In experiments on WO3 (P21/c), the electron mass is 0.9 m_e (298 K, approximate value). orthorhombic WO<sub>3</sub> (Cmcm) was studied in r²SCAN, where its effective mass of electrons equals 0.46 m₀.